Within MACE-MPA-0 (machine-learned potential), Fe7Mn3 in P3m1 is found to have a lowest optical phonon at the zone centre (negative if imaginary) of 43.48 cm⁻¹.
rhombohedral nickel selenide Ni2Se3 in R-3m was studied in r²SCAN (remark: doubtful: it includes the strain energy of another functional's geometry), where its energy of formation equals -0.25 eV per atom.
Within LDA, cubic Mo-Cr-Al compound MoCr4Al in F-43m is found to have a volume of 12.2 Å³ per atom.
Within PBEsol+SOC, cubic americium oxide AmO2 in Fm-3m is found to have a largest spin moment on one atom of 4.847 μB and a largest orbital moment on one atom, in size of 1.617 μB.
Within LDA, monoclinic lutetium zinc platinum oxide Lu2ZnPtO6 in C2/m (remark: doubtful: it includes the strain energy of another functional's geometry) is found to have an energy of formation of -2.45 eV per atom.
tetragonal AgCu2AsSe4 in P-42m was studied in GGA-PBEsol, where its density of states within about 0.2 eV of the Fermi level equals 0.645 states/eV per atom, its shear modulus (Hill average) equals 15.35 GPa, its Young's modulus (Hill average) equals 41.27 GPa, its elastic constant C11 equals 78.57 GPa, its elastic constant C12 equals 37.44 GPa and its elastic constant C13 equals 31.30 GPa.
Within rev-vdW-DF2, rhombohedral SnGe6Se3Te4 in R3m (+1.5% biaxial strain in the (0001) plane) is found to have an energy relative to the unstrained cell of 3.002 meV/atom and a mean in-plane stress, positive in tension of 1.256 GPa.
Within OFR2, cubic barium nickel silicide BaNiSi in P2_13 is found to have a density of states within about 0.4 eV of the Fermi level of 0.396 states/eV per atom.
monoclinic tungsten arsenide W2As3 in C2/m was studied in r²SCAN, where its volume equals 17.5 Å³ per atom.
tetragonal hafnium nickel sulfide HfNi4S4 in I-42m (+1% biaxial strain in the (110) plane) was studied in MS0, where its density of states within about 0.2 eV of the Fermi level equals 0.864 states/eV per atom.
tetragonal indium gallium nitride In3Ga2N5 in I-4m2 was studied in MACE-MPA-0 (machine-learned potential) (remark: without LO-TO splitting), where its top optical phonon equals 624 cm⁻¹.
Within LDA, rhombohedral strontium vanadium fluoride SrVF6 in R-3m is found to have a largest spin moment on one atom of 0.924 μB.
Within LDA, rhombohedral CoNiGe2Si2 in R3m (+3% biaxial strain in the (0001) plane) is found to have a density of states within about 0.2 eV of the Fermi level of 0.282 states/eV per atom.
Within GGA-PBEsol, In5GaAl2Sb8 in Cm (+1% biaxial strain in the (001) plane) is found to have a longest distance from Ga to its first shell of neighbours of 3.358 Å and a strain normal to the (001) plane of -0.168 %.
Within r²SCAN, orthorhombic Li-Ag compound LiAg4 in Immm is found to have a bulk modulus of 80 GPa.
orthorhombic InAl3P3Sb in Pmm2 was studied in r²SCAN, where its mean electron mass equals 0.30 electron masses.